Calculated properties

Calculations on a (100)-oriented surface of tetragonal Cu8Si (space group I4/mmm, #139) (11.3 Å thin film) with HSE12 yield a computed band gap of 0.00 eV.

With HSE12s, we obtain for a neutral gold-site vacancy (VAu) (10-fold site) in triclinic CaPd2Au10 (space group P-1, #2) (26-atom host supercell) a density of states within about 0.4 eV of the Fermi level of 0.285 states/eV per atom.